First-principles data

formula, space group, case, theory, result
trizinc diarsenate (Zn3(AsO4)2), #14, "F-for-O substitution, 4e site at (0.28, 0.64, 0.47), most favorable growth conditions for the defect", r²SCAN with HSE06 band edges, formation energy at the VBM for charge state +1 -1.60 eV; formation energy at the VBM for charge state -1 4.98 eV
stannous sulfide (SnS), #36, "(010) face, outermost layer Sn, subsurface S", r²SCAN+rVV10, surface energy σ 0.26 J/m2
lithium metagermanate (Li2GeO3), #36, "(010) face, outermost layer O, subsurface 2 Li, from the bulk band edges", HSE, EA 2.21 eV
NaP15, #2, "(1-10) face, outermost layer a half-occupied layer of P, subsurface 2 P, 2 P, P, a half-occupied layer of P and 2 P", r²SCAN+rVV10, "shift of the outer P atoms toward the vacuum, relative to the slab midplane 0.13 Å"